Calculated properties

Fe₄B₃ (C2/c); r2SCAN+rVV10 (remark: doubtful: it includes the strain energy of another functional's geometry); formation energy: -0.22 eV/atom
Cr₃As₂O₈ (P1̄); HSE (remark: not the ground state; doubtful: two programs disagree under PBEsol); largest spin moment on one atom: 3.298 μB
BaPbTi2O6 (Amm2); r²SCAN (remark: doubtful); hole mass (harmonic mean over directions): 1.276 m_e
Mn₁₄CrCo (P4/mmm); r²SCAN; density of states within about 0.4 eV of the Fermi level: 1.331 states/eV per atom